sinoite (Si₂ON₂) by r²SCAN -> formation energy per atom -1.83 eV atom⁻¹ [observed: formation enthalpy = -925 kJ/mol (sinoite, 298.15 K)]
In2SeS2 (space group I41md) by HSEsol -> formation energy per atom -0.64 eV atom⁻¹
MoCoP (space group P-62m) by r²SCAN -> formation energy per atom -0.55 eV atom⁻¹
BiP₇ (space group P2₁3) by HSE -> formation energy per atom 0.02 eV atom⁻¹
K2Sc6Te9 (space group P-62m) by r2SCAN+rVV10 -> formation energy per atom -1.44 eV atom⁻¹
Mg3Zn3PdO8 (space group R-3m) by r²SCAN -> formation energy per atom -1.94 eV atom⁻¹
RuZnAl₂ (space group Fm-3m) by r²SCAN -> formation energy per atom -0.30 eV atom⁻¹
KBeAs (space group P4/nmm) by r2SCAN+rVV10 -> formation energy per atom -0.48 eV atom⁻¹
La₂YScO₆ (space group P2₁/c) by r²SCAN -> formation energy per atom -3.78 eV atom⁻¹
Cr₂GeC MAX phase by r²SCAN -> formation energy per atom -0.04 eV atom⁻¹
KSb5S8 (space group Pc) by r2SCAN+rVV10 -> formation energy per atom -0.49 eV atom⁻¹
Mn₄AlSb₄ (space group I4/m) by r²SCAN -> formation energy per atom -0.14 eV atom⁻¹